crystal, case, method, remark, ΔE relative to on-surface O [eV]
interstitial oxygen just below the aluminum-terminated (001) surface of θ-phase CuAl₂, "least tightly bound of 4 adsorbed O per cell (5.5 per nm²), incorporated at its most favorable site 2.15 to 4.3 Å into the slab, with the others kept on the surface", BEEF-vdW on rescaled rev-vdW-DF2 geometries, the same calculation in rev-vdW-DF2 missed its lab check on pure metals, 1.15
interstitial O in the subsurface of Al/Co-terminated CoAl(110), "least tightly bound of 7 adsorbed O per cell (10.3 per nm²), incorporated at its most favorable site 2.15 to 4.3 Å into the slab, with the others kept on the surface", r²SCAN+rVV10 on rescaled rev-vdW-DF2 geometries, "the same calculation in rev-vdW-DF2 missed its lab check on pure metals; the slab may have a lower magnetic state; magnetic, but relaxed without spin; reference state: magnetic, but relaxed without spin", 2.94
interstitial O in the subsurface of Al/Ni-terminated NiAl(110), "least tightly bound of 7 adsorbed O per cell (10.0 per nm²), incorporated at its most favorable site 2.15 to 4.3 Å into the slab, with the others kept on the surface", BEEF-vdW on rescaled rev-vdW-DF2 geometries, the same calculation in rev-vdW-DF2 missed its lab check on pure metals, 1.85
oxygen interstitial in the subsurface region of TaSi₂(101̄2) (Si-terminated), "least tightly bound of 5 adsorbed O per cell (4.9 per nm²), incorporated at its most favorable site 2.15 to 4.3 Å into the slab, with the others kept on the surface", RPBE on rescaled rev-vdW-DF2 geometries, the same calculation in rev-vdW-DF2 missed its lab check on pure metals, 3.07
oxygen interstitial in the subsurface region of Al₃Ta(110) (Al-terminated), "7 O adatoms per cell (10.0 nm⁻²), the most weakly bound one moved to its preferred subsurface site no deeper than 2.15 Å while the rest remain adsorbed", r²SCAN+rVV10 on rescaled rev-vdW-DF2 geometries, "the same calculation in rev-vdW-DF2 missed its lab check on pure metals; metastable, as a structure with another adatom moved lies over 1 eV lower; reference state: metastable, as a structure with one of the layer's atoms under the surface lies lower", 0.04
subsurface interstitial O under the Ni-terminated δ-Ni2Si(100) surface, "axes b < a < c, the most weakly bound atom of an adsorbed layer of 5.7 O atoms/nm² (3 per cell), with the others left on the surface, most stable site up to 2.15 Å deep", rev-vdW-DF2, "this method missed its lab check on pure metals; reference state: metastable, as a structure with a displaced host atom lies lower", 1.19
oxygen interstitial in the subsurface region of CoSi₂(111) (Si-terminated), "5 O adatoms per cell (10.1 nm⁻²), the most weakly bound one moved to its preferred subsurface site no deeper than 2.58 Å while the rest remain adsorbed", BEEF-vdW on rescaled rev-vdW-DF2 geometries, "the same calculation in rev-vdW-DF2 missed its lab check on pure metals; the thin clean slab is slightly more stable with its upper planes slid; the layer reconstructs the surface, and other reconstructions may be lower; metastable, as a structure with a displaced host atom lies over 1 eV lower; reference state: metastable, as a structure with a displaced host atom lies lower", 1.06
subsurface interstitial O under the Si-terminated NiSi2(111) surface, "the most weakly bound atom of an adsorbed layer of 5.9 O atoms/nm² (3 per cell), with the others left on the surface, most stable site 2.58 to 5.16 Å deep", BEEF-vdW on rescaled rev-vdW-DF2 geometries, "the same calculation in rev-vdW-DF2 missed its lab check on pure metals; the layer reconstructs the surface, and other reconstructions may be lower; reference state: metastable, as a structure with a displaced host atom lies lower", 1.78
interstitial O in the subsurface of Al/Sc-terminated Al₃Sc(111), "4 O adatoms per cell (4.6 nm⁻²), the most weakly bound one moved to its preferred subsurface site no deeper than 2.15 Å while the rest remain adsorbed", rev-vdW-DF2, this method missed its lab check on pure metals, 0.67
subsurface interstitial O under the Ru(0001) surface, "the most weakly bound atom of an adsorbed layer of 5.2 O atoms/nm² (3 per cell), with the others left on the surface, most stable site up to 2.15 Å deep", BEEF-vdW on rescaled rev-vdW-DF2 geometries, the same calculation in rev-vdW-DF2 missed its lab check on pure metals, 3.07
subsurface interstitial O under the Ru/Si-terminated CsCl-type RuSi(110) surface, "least tightly bound of 4 adsorbed O per cell (5.5 per nm²), incorporated at its most favorable site 2.15 to 4.3 Å into the slab, with the others kept on the surface", RPBE on rescaled rev-vdW-DF2 geometries, "the same calculation in rev-vdW-DF2 missed its lab check on pure metals; the layer reconstructs the surface, and other reconstructions may be lower", 3.45
oxygen interstitial in the subsurface region of PtSi(011) (Si-terminated), "axes b < a < c, the most weakly bound atom of an adsorbed layer of 10.1 O atoms/nm² (8 per cell), with the others left on the surface, most stable site up to 2.37 Å deep", BEEF-vdW on rescaled rev-vdW-DF2 geometries, "the same calculation in rev-vdW-DF2 missed its lab check on pure metals; a host atom moved far off its site; metastable, as a structure with a displaced host atom lies over 1 eV lower; reference state: metastable, as a structure with a displaced host atom lies over 1 eV lower", -0.29
interstitial O in the subsurface of Al/Rh-terminated RhAl(110), "4 O adatoms per cell (5.3 nm⁻²), the most weakly bound one moved to its preferred subsurface site no deeper than 2.15 Å while the rest remain adsorbed", r²SCAN+rVV10 on rescaled rev-vdW-DF2 geometries, the same calculation in rev-vdW-DF2 missed its lab check on pure metals, 2.28
interstitial O in the subsurface of Al/Ir-terminated IrAl(110), "least tightly bound of 3 adsorbed O per cell (5.9 per nm²), incorporated at its most favorable site 2.15 to 4.3 Å into the slab, with the others kept on the surface", rev-vdW-DF2, "this method missed its lab check on pure metals; a whole plane shifted sideways, so it may depend on the slab's size", 3.61
subsurface interstitial O under the Si-terminated tetragonal MoSi2(112) surface, "the most weakly bound atom of an adsorbed layer of 4.8 O atoms/nm² (4 per cell), with the others left on the surface, most stable site 2.15 to 4.3 Å deep", BEEF-vdW on rescaled rev-vdW-DF2 geometries, the same calculation in rev-vdW-DF2 missed its lab check on pure metals; a host atom moved far off its site, 3.68
subsurface O interstitial at the Ir(211) stepped surface, "least tightly bound of 7 adsorbed O per cell (9.6 per nm²), incorporated at its most favorable site 2.15 to 4.3 Å into the slab, with the others kept on the surface", r²SCAN+rVV10 on rescaled rev-vdW-DF2 geometries, the same calculation in rev-vdW-DF2 missed its lab check on pure metals, 2.89
oxygen interstitial in the subsurface region of NbSi₂(101̄2) (Si-terminated), "least tightly bound of 5 adsorbed O per cell (4.9 per nm²), incorporated at its most favorable site 2.15 to 4.3 Å into the slab, with the others kept on the surface", BEEF-vdW on rescaled rev-vdW-DF2 geometries, the same calculation in rev-vdW-DF2 missed its lab check on pure metals, 3.25